First-principles data

PBEsol predicts that Mn substituting for Si (site 2 of 3) in Nb5Si3 in Fmmm (1 in 12) has a substitutional energy of 2.84 eV.
r²SCAN predicts that the (110) surface plane of Mg4Au3Ga in P4/mmm, tetragonal (6.9 Å film) has a work function Φ of 4.02 eV.
r²SCAN+SOC predicts that the (010) surface plane of BaMg5Pt2 in Immm, orthorhombic (8.2 Å film) (remark: doubtful) has a DOS near EF (about ±0.2 eV) of 0.467 states/eV per atom.
evGW0@r²SCAN gives germanium-site selenium (Se(Ge)) in chalcopyrite ZGP (10% Se) a calculated largest Eg near the Fermi energy of 0.942 eV and a calculated highest occupied to lowest unoccupied eigenvalue gap of 0.942 eV. In the lab, undoped ZnGeP2 (I-42d) shows a band gap of 2.2 eV.
HSE06 gives the (110) surface plane of K2CuO2 in I4/mmm, tetragonal (10.9 Å film) a calculated band gap Eg of 1.77 eV.
MS-B86bl gives manganese-site gold (Au(Mn)) in manganese mononitride in I4/mmm, tetragonal (1 in 16) a DOS near EF (about ±0.4 eV) of 0.371 states/eV per atom, a spin polarisation in the vicinity of the Fermi level of 13.81 %, a net spin magnetic moment per cell of 3.988 Bohr magnetons and a maximum spin magnetic moment on a single atom of 3.419 Bohr magnetons.
PBEsol+DMFT predicts that cobalt-site iridium (Ir(Co)) in CoNi2Zn in I4/mmm, tetragonal (1 in 8) has a long-time d-shell moment in the paramagnet (maximum over sites) of 1.426 Bohr magnetons and an instantaneous d-shell moment (maximum over sites) of 1.749 Bohr magnetons.
r²SCAN gives the (110) surface plane of WAu in Pm-3m, cubic (13.6 Å film) a work function Φ of 5.00 eV.
N12-SX gives the (11-20) surface of FrScSe2 in P63/mmc (8.0 Å film) a calculated Eg^dir of 2.779 eV.
rev-vdW-DF2 gives an isolated sheet of stage-2 lithiated graphite (LiC12) (3 layers) (remark: doubtful) a work function Φ of 3.55 eV.
PBEsol predicts that the (11-20) surface of MgPb2Sn2S5 in R3m (8.0 Å film) has an EA of 3.33 eV.
WC gives a neutral vacant cadmium site (Va(Cd)) in Lu4PtCd in F-43m, cubic (24-atom cell, from the pure elements) (remark: doubtful: it includes the strain energy of another functional's geometry) an E_form of 2.32 eV.